Simulation summary

We ran ωB97M-V/SMD//B3LYP-D4 with no outer waters on the aqueous conversion of [RuO2(C2H3O2)(OH)(H2O)] (trigonal bipyramidal, triplet, ligand bound by 1 carboxyl O) to [RuO2(C2H3O2)(OH)(H2O)] (trigonal bipyramidal, singlet, ligand bound by 1 carboxyl O) (ligand, in any protonation state: acetate) (remark: not checked against measurements) and found that its change in standard Gibbs free energy at 25 °C is -6.6 kJ mol⁻¹.

When the aqueous conversion of [MoOCl2(OH)3]²⁻ (distorted octahedral, doublet) to [MoO2Cl2(OH)]²⁻ (trigonal bipyramidal, doublet) (stoichiometry completed with H₂O(l)) is calculated with LC-ωPBE-D3(BJ)/SMD//B3LYP-D4 with no outer waters (remark: not checked against measurements), the change in standard Gibbs free energy at 25 °C is -9.5 kJ mol⁻¹.

When the aqueous conversion of [TeF2(OH)3]⁻ (square pyramidal, singlet) to [TeOF2(OH)(H2O)]⁻ (square pyramidal, singlet) (stoichiometry completed with H₂O(l)) is calculated with ωB97M-V/SMD//B3LYP-D4 with 12 explicit outer waters and a learned potential's vibrations (remark: not checked against measurements; unsure by about 10 kJ/mol), the change in standard Gibbs free energy at 25 °C is 7.0 kJ mol⁻¹.

When the aqueous conversion of [La(C2H3O2)(OH)(H2O)7]⁺ (capped square antiprismatic, singlet, ligand bound by 1 carboxyl O) to [La(C2H3O2)(OH)(H2O)6]⁺ (dodecahedral, singlet, ligand bound by 1 carboxyl O) (balanced by liquid water; ligand, in any protonation state: acetate) is calculated with r2SCAN-D4/SMD//B3LYP-D4 with no outer waters (remark: not checked against measurements), the change in standard Gibbs free energy at 25 °C is 2.6 kJ mol⁻¹.

When the aqueous conversion of [Sc(C4H5O6)(H2O)6]²⁺ (dodecahedral, singlet, ligand bound by 1 alcohol OH and 1 carboxyl O, protonated at alcohol O, carboxyl O and coordinated alcohol O) to [Sc(C4H5O6)(H2O)7]²⁺ (square antiprismatic, singlet, ligand bound by 1 carboxyl O, protonated at alcohol O ×2 and carboxyl O) (balanced by liquid water; ligand, in any protonation state: L-tartrate) is calculated with ωB97M-V/SMD//B3LYP-D4 with 12 explicit outer waters and a learned potential's vibrations (remark: not checked against measurements; unsure by about 10 kJ/mol), the change in standard Gibbs free energy at 25 °C is 1.0 kJ mol⁻¹.

When the aqueous conversion of [Zr(C8H4O4)(OH)2(H2O)3] (capped octahedral, singlet, ligand bound by 2 carboxyl O) to [Zr(C8H4O4)(OH)2(H2O)2] (octahedral, singlet, ligand bound by 2 carboxyl O) (balanced by liquid water; ligand, in any protonation state: phthalate) is calculated with LC-ωPBE-D3(BJ)/SMD//B3LYP-D4 with no outer waters (remark: not checked against measurements), the change in standard Gibbs free energy at 25 °C is -15.6 kJ mol⁻¹.

When the aqueous conversion of [Sc(C6H4O2)(H2O)4]⁺ (octahedral, singlet, ligand bound by 2 phenolic O) to [Sc(C6H4O2)(H2O)5]⁺ (capped trigonal prismatic, singlet, ligand bound by 2 phenolic O) (balanced by liquid water; ligand, in any protonation state: catecholate) is calculated with ωB97M-V/SMD//B3LYP-D4 with 12 explicit outer waters and a learned potential's vibrations (remark: not checked against measurements; unsure by about 10 kJ/mol), the change in standard Gibbs free energy at 25 °C is 4.0 kJ mol⁻¹.

When the aqueous conversion of [Al(C2H4NO2)3] (octahedral, singlet, ligand bound by 3 amine N and 3 carboxyl O) to [Al(C2H4NO2)2(C2H5NO2)(OH)] (octahedral, singlet, ligand bound by 2 amine N and 3 carboxyl O, protonated at amine N) (balanced by liquid water; ligand, in any protonation state: glycinate) is calculated with LC-ωPBE-D3(BJ)/SMD//B3LYP-D4 with no outer waters (remark: not checked against measurements), the change in standard Gibbs free energy at 25 °C is 31.6 kJ mol⁻¹.

We ran ωB97M-V/SMD//B3LYP-D4 with no outer waters on the aqueous conversion of [Mn(C2O4)2(H2O)2]²⁻ (distorted octahedral, sextet, ligand bound by 4 carboxyl O) to [Mn(C2O4)2(H2O)]²⁻ (trigonal bipyramidal, sextet, ligand bound by 4 carboxyl O) (balanced by liquid water; ligand, in any protonation state: oxalate) (remark: not checked against measurements) and found that its change in standard Gibbs free energy at 25 °C is 3.0 kJ mol⁻¹.

When the aqueous conversion of [Co(C4H5NO4)(H2O)3] (octahedral, quartet, ligand bound by 1 amine N and 2 carboxyl O) to [Co(C4H5NO4)(H2O)4] (octahedral, quartet, ligand bound by 1 amine N and 1 carboxyl O) (balanced by liquid water; ligand, in any protonation state: L-aspartate) is calculated with LC-ωPBE-D3(BJ)/SMD//B3LYP-D4 with no outer waters (remark: not checked against measurements), the change in standard Gibbs free energy at 25 °C is 22.3 kJ mol⁻¹.

We ran LC-ωPBE-D3(BJ)/SMD//B3LYP-D4 with no outer waters on the aqueous conversion of [Ti(C2H4NO2)(OH)(H2O)3]²⁺ (distorted octahedral, singlet, ligand bound by 1 O on N and 1 carbonyl O, protonated at amide N) to [Ti(C2H4NO2)(OH)(H2O)4]²⁺ (pentagonal bipyramidal, singlet, ligand bound by 1 O on N and 1 carbonyl O, protonated at amide N) (balanced by liquid water; ligand, in any protonation state: acetohydroxamate) (remark: not checked against measurements) and found that its change in standard Gibbs free energy at 25 °C is 13.3 kJ mol⁻¹.

We ran r2SCAN-D4/SMD//B3LYP-D4 with no outer waters on the aqueous conversion of [Hg(C2HO4)(H2O)5]⁺ (octahedral, singlet, ligand bound by 1 carboxyl O, protonated at carboxyl O) to [Hg(C2HO4)(H2O)3]⁺ (trigonal bipyramidal, singlet, ligand bound by 2 carboxyl O, protonated at carboxyl O) (balanced by liquid water; ligand, in any protonation state: oxalate) (remark: not checked against measurements) and found that its change in standard Gibbs free energy at 25 °C is 6.0 kJ mol⁻¹.

When the aqueous conversion of [RuO(SO4)(H2O)4] (octahedral, triplet, ligand bound by 1 sulfuryl O) to [RuO(SO4)(H2O)3] (octahedral, triplet, ligand bound by 2 sulfuryl O) (balanced by liquid water; ligand, in any protonation state: sulfate) is calculated with ωB97M-V/SMD//B3LYP-D4 with no outer waters (remark: not checked against measurements), the change in standard Gibbs free energy at 25 °C is 9.6 kJ mol⁻¹.

When the aqueous conversion of [Hg(C5H7O2)(H2O)3]⁺ (roughly seesaw, singlet, ligand bound by 1 C) to [Hg(C5H7O2)(H2O)]⁺ (linear, singlet, ligand bound by 1 C) (balanced by liquid water; ligand, in any protonation state: acetylacetonate) is calculated with PBE0-D3(BJ)/SMD//B3LYP-D4 with no outer waters (remark: not checked against measurements), the change in standard Gibbs free energy at 25 °C is -6.3 kJ mol⁻¹.

When the aqueous conversion of [V(C3H2O4)(H2O)4]⁺ (octahedral, triplet, ligand bound by 2 carboxyl O) to [V(C3H3O4)(OH)(H2O)3]⁺ (octahedral, triplet, ligand bound by 2 carboxyl O, protonated at carboxyl O) (balanced by liquid water; ligand, in any protonation state: malonate) is calculated with LC-ωPBE-D3(BJ)/SMD//B3LYP-D4 with no outer waters (remark: not checked against measurements), the change in standard Gibbs free energy at 25 °C is 17.1 kJ mol⁻¹.

We ran PBE0-D3(BJ)/SMD//B3LYP-D4 with no outer waters on the aqueous conversion of [Ge(H2PO4)2(OH)3]⁻ (trigonal bipyramidal, singlet, ligand bound by 2 phosphoryl O, protonated at phosphoryl O ×4) to [Ge(HPO4)(H2PO4)(OH)2(H2O)]⁻ (trigonal bipyramidal, singlet, ligand bound by 2 phosphoryl O, protonated at phosphoryl O ×3) (balanced by liquid water; ligand, in any protonation state: phosphate) (remark: not checked against measurements) and found that its change in standard Gibbs free energy at 25 °C is -1.3 kJ mol⁻¹.

When the aqueous conversion of [Ti(H2PO4)2(OH)3(H2O)]⁻ (octahedral, singlet, ligand bound by 2 phosphoryl O, protonated at phosphoryl O ×4) to [Ti(HPO4)(H2PO4)(OH)2(H2O)]⁻ (octahedral, singlet, ligand bound by 3 phosphoryl O, protonated at phosphoryl O ×3) (balanced by liquid water; ligand, in any protonation state: phosphate) is calculated with LC-ωPBE-D3(BJ)/SMD//B3LYP-D4 with no outer waters (remark: not checked against measurements), the change in standard Gibbs free energy at 25 °C is -12.9 kJ mol⁻¹.

When the aqueous conversion of [Sc(C2O4)2(H2O)3]⁻ (pentagonal bipyramidal, singlet, ligand bound by 4 carboxyl O) to [Sc(C2O4)2(H2O)4]⁻ (dodecahedral, singlet, ligand bound by 4 carboxyl O) (balanced by liquid water; ligand, in any protonation state: oxalate) is calculated with r2SCAN-D4/SMD//B3LYP-D4 with no outer waters (remark: not checked against measurements), the change in standard Gibbs free energy at 25 °C is 18.4 kJ mol⁻¹.

We ran LC-ωPBE-D3(BJ)/SMD//B3LYP-D4 with no outer waters on the aqueous conversion of [Ge(C2H4O2)(OH)4]²⁻ (octahedral, singlet, ligand bound by 2 alcohol O) to [Ge(C2H5O2)(OH)5]²⁻ (octahedral, singlet, ligand bound by 1 alcohol O, protonated at alcohol O) (balanced by liquid water; ligand, in any protonation state: ethylene glycol) (remark: not checked against measurements) and found that its change in standard Gibbs free energy at 25 °C is 28.3 kJ mol⁻¹.

We ran r2SCAN-D4/SMD//B3LYP-D4 with no outer waters on the aqueous conversion of [Ce(C2H3O3)(H2O)7]²⁺ (dodecahedral, doublet, ligand bound by 1 carboxyl O, protonated at alcohol O) to [Ce(C2H3O3)(H2O)8]²⁺ (capped square antiprismatic, doublet, ligand bound by 1 carboxyl O, protonated at alcohol O) (balanced by liquid water; ligand, in any protonation state: glycolate) (remark: not checked against measurements; Ce's f orbital was held fixed, which can move it by several kJ/mol) and found that its change in standard Gibbs free energy at 25 °C is 11.3 kJ mol⁻¹.

We ran PBE0-D3(BJ)/SMD//B3LYP-D4 with no outer waters on the aqueous conversion of [Hf(H2PO4)2(H2O)6]²⁺ (dodecahedral, singlet, ligand bound by 2 phosphoryl O, protonated at phosphoryl O ×4) to [Hf(H2PO4)2(H2O)5]²⁺ (square antiprismatic, singlet, ligand bound by 3 phosphoryl O, protonated at phosphoryl O ×4) (balanced by liquid water; ligand, in any protonation state: phosphate) (remark: not checked against measurements) and found that its change in standard Gibbs free energy at 25 °C is 1.1 kJ mol⁻¹.

When the aqueous conversion of [Sc(C2O4)(OH)(H2O)4] (pentagonal bipyramidal, singlet, ligand bound by 2 carboxyl O) to [Sc(C2O4)(OH)(H2O)3] (octahedral, singlet, ligand bound by 2 carboxyl O) (balanced by liquid water; ligand, in any protonation state: oxalate) is calculated with ωB97M-V/SMD//B3LYP-D4 with 12 explicit outer waters and a learned potential's vibrations (remark: not checked against measurements; unsure by about 10 kJ/mol), the change in standard Gibbs free energy at 25 °C is 4.0 kJ mol⁻¹.

When the aqueous conversion of [TiCl(OH)3(H2O)2]⁻ (distorted octahedral, doublet) to [TiCl(OH)3]⁻ (tetrahedral, doublet) (stoichiometry completed with H₂O(l)) is calculated with r2SCAN-D4/SMD//B3LYP-D4 with no outer waters (remark: not checked against measurements), the change in standard Gibbs free energy at 25 °C is 1.8 kJ mol⁻¹.

We ran ωB97M-V/SMD//B3LYP-D4 with no outer waters on the aqueous conversion of [WCl2(OH)4]²⁻ (octahedral, triplet) to [WOCl2(OH)2]²⁻ (trigonal bipyramidal, singlet) (stoichiometry completed with H₂O(l)) (remark: not checked against measurements) and found that its change in standard Gibbs free energy at 25 °C is 40.3 kJ mol⁻¹.